Computed values

RPBE gives the bcc Mo(110)/B (3.6 atoms/nm²)/bcc Mo(110) interface (sequence from the lowest layer up, close-packed atomic rows parallel to each other) (remark: the same calculation in r2SCAN missed its lab check; an idealized interface) a separation energy per unit area at the weakest plane of 4.83 J/m2. r2SCAN gives the Σ61 (650)[001] symmetric tilt grain boundary in fcc Cu (remark: not checked against measurements; a lower structure may exist; may depend on the cell's size) a work of separation, W_sep of 3.31 J/m2.